## Ba$_{2}$SnSiS$_{6}$ (space group C2)
LDA (VWN) results
remark: doubtful: it includes the strain energy of another functional's geometry
BaSiS$_{3}$–BaSnS$_{3}$ mixing energy (C2/m endmembers as reference): 19.92 meV per atom